Calculated properties

Nb3AsP2 [#5] by LAK (remark: doubtful: it includes the strain energy of another functional's geometry) -> formation energy -0.92 eV/atom